DFT results

Task: estimate the r2SCAN result for Rh2ZrGa [#225].
Answer: per-atom electron population of the occupied Rh(4d) states 8.3, occupied Rh 4d band centre relative to E_F -3.28 eV, per-atom electron population of the occupied Zr(4d) states 2.9, occupied Zr 4d band centre relative to E_F -3.56 eV, per-atom electron population of the occupied Ga(4s) states 1.1 and occupied Ga 4s band centre relative to E_F -7.66 eV

Task: estimate the r²SCAN+rVV10 shifted to the HSE06 gap result for CsAgBaCl4 [#11].
Answer: RI (long-wavelength limit) 1.73, optical permittivity ε_opt 3.00, 589 nm refractive index 1.76, birefringence in the long-wavelength limit 0.046, 589 nm birefringence 0.050 and Abbe coefficient 41

Q: What does r²SCAN+U give for RbWO(P2O7) [#14]?
A: The d_NN(P–O) is 1.48 Å, the d_NN(W–O) is 1.71 Å and the d_NN(Rb–O) is 2.81 Å.

Q: What does r²SCAN+rVV10 give for K2VAs2 [#72]?
A: The d_NN(V–As) is 2.41 Å and the d_NN(K–As) is 3.34 Å.

Q: What does r2SCAN give for Sr2Co12P7 [P-6]?
A: The net spin moment is 0.38 Bohr magnetons per atom.

Task: estimate the r²SCAN+rVV10 result for KHgNbBr6 [#163].
Answer: formation energy from the elements -1.03 eV per atom

Q: What does r²SCAN+rVV10 give for SrYAgTeSe2 [#63]?
A: The average Bader volume of Ag is 20.7 Å³, the average Bader volume of Sr is 20.2 Å³, the average Bader volume of Y is 15.6 Å³, the average Bader volume of Te is 38.8 Å³ and the average Bader volume of Se is 35.5 Å³.

Task: estimate the r2SCAN result for Li3CuH4 [#31].
Answer: E_hull 3 meV per atom, cohesion energy 2.59 eV per atom and mass per unit volume 2.03 g/cm^3